Crystal & Symmetry & Case & Theory & Remark & Harmonic mean of the directional hole effective masses [m₀] \\
\hline
Cd$_3$ZnS$_3$Se & Pm & - & TASK & - & 0.517 \\
LuCuSnS$_3$ & P2$_1$/m & - & r2SCAN & - & 0.729 \\
Cs2MgSiTe4 & I-42m & - & rMS-RPBEl & doubtful & 0.796 \\
Sr$_6$Te$_5$Se & C2/m & - & optB88-vdW & - & 0.316 \\
BaYAgS$_2$Se & Cmcm & - & TASK & - & 0.679 \\
Sc3BiSeTe5 & Cm & - & rVV10 & doubtful & 0.631 \\
LaGaOS$_2$ & Pca2$_1$ & - & LDA & - & 0.630 \\
ordered Sr$_{0.5}$Ca$_{0.5}$Cl$_2$ & P4/mmm & superlattice, 1/1 stacking & TASK & doubtful & 1.078 \\